Computed values

crystal, symmetry, system, theory, remark, result
HfVS2Se2, C2/m, "atomically thin sheet, 2 ML", HSE06+D3(BJ), "doubtful: the cells may be in different spin or electronic states, so their differences needn't come from the stated change", density of states within about 0.2 eV of the Fermi level 0.073 states/eV per atom; spin polarisation near the Fermi level 41.37 %; largest spin moment on one atom 1.335 μB
VCoSi, P63mc, -, PBEsol, -, density of states within about 0.2 eV of the Fermi level 0.357 states/eV per atom
UPtSn, P-62m, -, r2SCAN, -, density of states within about 0.2 eV of the Fermi level 0.835 states/eV per atom; spin polarisation near the Fermi level 62.04 %; largest spin moment on one atom 2.628 μB
Hf2Si, P-62m, "(10-10) surface, 12.5 Å film", PBEsol, -, density of states within about 0.2 eV of the Fermi level 0.755 states/eV per atom
MgGa3(111) surface, Pm-3m, film 11.9 angstroms in thickness, LDA, -, density of states within about 0.2 eV of the Fermi level 0.374 states/eV per atom
CaCo4As2(100) surface, P42/mnm, film 14.4 angstroms in thickness, HISS, -, density of states within about 0.2 eV of the Fermi level 0.161 states/eV per atom; spin polarisation near the Fermi level -17.95 %
V5Cr(100) surface, Cmmm, film 8.3 angstroms in thickness, LDA, -, density of states within about 0.2 eV of the Fermi level 1.423 states/eV per atom
CoPtCu, I4mm, -, r2SCAN, -, density of states within about 0.2 eV of the Fermi level 0.578 states/eV per atom; mean Fermi velocity 4.485 10⁵ m/s; spin polarisation near the Fermi level -47.50 %; largest spin moment on one atom 2.042 μB
InGa2N2As, Imm2, "(100) surface, 5.2 Å film", r²SCAN+SOC, -, density of states within about 0.2 eV of the Fermi level 0.081 states/eV per atom
titanium ditelluride (TiTe2), P63mc, -, r²SCAN+D3(BJ)-ATM+SOC, -, density of states within about 0.2 eV of the Fermi level 0.451 states/eV per atom
ZrCoSi(001) surface, Pnma, film 7.0 angstroms in thickness, HSE06, -, density of states within about 0.2 eV of the Fermi level 0.556 states/eV per atom
Sr2Ag2Ge, -, "thin (010)-oriented layer, ~12 Å thick, indexed on the ordered crystal's axes, outermost Ag replaced by Au", r2SCAN, -, density of states within about 0.2 eV of the Fermi level 0.417 states/eV per atom
Mg8Ag6Sn, -, "(10-11) film, about 13 Å thick (on the ordered crystal's own axes)", PBEsol, -, density of states within about 0.2 eV of the Fermi level 0.409 states/eV per atom
BaAgF6, R-3m, "(11-20) surface, 11.3 Å film", BLYP, -, density of states within about 0.2 eV of the Fermi level 0.517 states/eV per atom
RuNiSi, -, "thin (001)-oriented layer, ~10 Å thick, indexed on the ordered crystal's axes, outermost Ni replaced by Ir", r2SCAN, -, density of states within about 0.2 eV of the Fermi level 0.835 states/eV per atom
In5Te2SeS2(11-20) surface, R-3m, film 4.1 angstroms in thickness, r²SCAN+SOC, doubtful, density of states within about 0.2 eV of the Fermi level 0.099 states/eV per atom
CoNiCuAl3(110) surface, P4mm, film 6.1 angstroms in thickness, r2SCAN, -, density of states within about 0.2 eV of the Fermi level 0.425 states/eV per atom; spin polarisation near the Fermi level -18.03 %
V3Rh7, -, "thin (100)-oriented layer, thickness ≈ 13 Å, indexed as {110} in the underlying cubic cell, Au substituted for the outermost Rh", HSE06, -, density of states within about 0.2 eV of the Fermi level 0.503 states/eV per atom
La2Cu2Ga(101) surface, P4/mbm, film 5.2 angstroms in thickness, r2SCAN, doubtful, density of states within about 0.2 eV of the Fermi level 0.754 states/eV per atom
Sr2Bi3, Immm, -, MS0, -, density of states within about 0.2 eV of the Fermi level 0.467 states/eV per atom
Nb3In, P4/mmm, "(110) surface, 12.0 Å film", HSE06, -, density of states within about 0.2 eV of the Fermi level 0.642 states/eV per atom
LaPt2Zn2(100) surface, I4/mmm, film 4.0 angstroms in thickness, r2SCAN, doubtful, density of states within about 0.2 eV of the Fermi level 0.368 states/eV per atom
Cu2Al5, -, "(101) film, about 8 Å thick", PBEsol, doubtful, density of states within about 0.2 eV of the Fermi level 0.345 states/eV per atom
TaSn2, P6422, "(0001) surface, 9.8 Å film", r2SCAN, -, density of states within about 0.2 eV of the Fermi level 0.915 states/eV per atom
ZrPd3, I4/mmm, "(100) surface, 7.9 Å film", r²SCAN+rVV10, -, density of states within about 0.2 eV of the Fermi level 0.431 states/eV per atom
Sn3P4(11-20) surface, R-3m, film 10.2 angstroms in thickness, PBEsol, -, density of states within about 0.2 eV of the Fermi level 0.323 states/eV per atom
MoReS3Te, Pm, -, r2SCAN, -, density of states within about 0.2 eV of the Fermi level 0.585 states/eV per atom
Sc2MnGe2, P4/mbm, -, HSE06, not the ground state, density of states within about 0.2 eV of the Fermi level 0.401 states/eV per atom; spin polarisation near the Fermi level -12.65 %; largest spin moment on one atom 4.259 μB
TiTaNb2N4(110) surface, P4mm, film 4.3 angstroms in thickness, PBEsol, -, density of states within about 0.2 eV of the Fermi level 0.670 states/eV per atom
TaNbW4(11-20) surface, P-3m1, film 9.0 angstroms in thickness, r2SCAN, -, density of states within about 0.2 eV of the Fermi level 0.661 states/eV per atom
LaPtAuAl2, P4/nmm, "(100) surface, 4.4 Å film", HSE06, -, density of states within about 0.2 eV of the Fermi level 0.389 states/eV per atom
FeIr2Rh(100) surface, I-4m2, film 3.8 angstroms in thickness, optB88-vdW, -, density of states within about 0.2 eV of the Fermi level 1.167 states/eV per atom; spin polarisation near the Fermi level -4.51 %; largest spin moment on one atom 3.141 μB